Simulation summary

| Crystal | Symmetry | Theory | Result |
|---|---|---|---|
| K2PdBr2Cl2 | C2 | r²SCAN+rVV10 | density 3.31 g/cm³; energy above competing phases 38 meV/atom; cohesive energy 3.15 eV/atom |
| Mg3(BO3)(OH)3 | P63/m | r²SCAN+rVV10 | density 2.76 g/cm³; energy above competing phases 11 meV/atom; cohesive energy 5.09 eV/atom |
| Cs2NaMn3F12 | C2/m | GGA-PBE | density 3.44 g/cm³; energy above competing phases 56 meV/atom; cohesive energy 4.14 eV/atom |
| MnPd2F6 (manganese palladium fluoride) | P4_2/mnm | r²SCAN+U | density 5.13 g/cm³; energy above competing phases 11 meV/atom |